{"formula": "BaCa2O12Y6", "sg": "P-6", "case": "p-type transport", "xc": "r²SCAN + SOC", "remark": "The holes are so heavy that they may hop rather than move in bands, which the calculation assumes", "maximum PF/τ at 300 K [×10¹⁰ W/(m K² s)]": 12, "maximum PF/τ at 600 K [×10¹⁰ W/(m K² s)]": 16, "maximum PF/τ at 900 K [×10¹⁰ W/(m K² s)]": 16}
{"formula": "Cu3S4Sb", "sg": "Pmn2_1", "case": "mobile electrons", "xc": "HSE06 + SOC", "Seebeck coefficient (1e+18 cm⁻³ doping, 600 K) [uV/K]": -347, "Seebeck coefficient (1e+19 cm⁻³ doping, 600 K) [uV/K]": -189, "Seebeck coefficient (1e+20 cm⁻³ doping, 600 K) [uV/K]": -125, "Seebeck coefficient (1e+21 cm⁻³ doping, 600 K) [uV/K]": -83}
{"formula": "Heusler AlNbRu2", "case": "mobile electrons", "xc": "HSE06 + SOC", "Seebeck coefficient (1e+18 cm⁻³ doping, 900 K) [uV/K]": -18, "Seebeck coefficient (1e+19 cm⁻³ doping, 900 K) [uV/K]": -80, "Seebeck coefficient (1e+20 cm⁻³ doping, 900 K) [uV/K]": -158}
{"formula": "AsCa4NTe", "sg": "Cmcm", "case": "Te(3d) photoemission peak, reference: NiTe2, in space group 164", "xc": "r²SCAN", "BE relative to the VBM [eV]": 573.01, "XPS chemical shift [eV]": 0.39, "core-level binding energy shift due to initial-state effects [eV]": -0.89, "final-state screening contribution to the chemical shift [eV]": 1.28}